Computed values

| compound | case | functional | remark | thermochemical reaction threshold ΔE(0 K) [eV] |
|---|---|---|---|---|
| gas-phase dissociative ionization e⁻ + SnH3(hmds) → SnH2(hmds)⁺ + H + 2 e⁻ | hmds: bis(trimethylsilyl)amido | B2GP-PLYP-D3(BJ)//ωB97X-D3(BJ) | not checked against measurements | 9.55 |